| compound | system | method | remark | result |
|---|---|---|---|---|
| P substituting for one Cu atom at a depth of 2.5 Å in Cu(110) | - | BEEF-vdW on rescaled rev-vdW-DF2 geometries | the same calculation in rev-vdW-DF2 missed its lab check on pure metals | formation energy of substitutional P at the Cu site relative to PH₃(g) − 3/2 H₂(g) and Cu(s) 0.12 eV; segregation energy relative to the equivalent site 3.7 Å below the surface (negative if this site is favored) 0.03 eV |
| methylated amorphous SiO₂ as a model for SiOCH, with 2.8 Si–CH₃ nm⁻² and 1.4 OH nm⁻² | reaction O-H* + Mo(NMe2)4 → O-Mo(NMe2)3* + HNMe2 (Mo(NMe2)4 = tetrakis(dimethylamido)molybdenum), surface cell area 1.45 nm² | rev-vdW-DF2//r²SCAN+rVV10 | not checked against measurements; one patch of a glass that a learned potential made; the slab may have a lower form | reaction energy from the separated reactants to the separated products -0.67 eV; reaction energy from the separated reactants to the separated products, with the surface annealed -0.76 eV |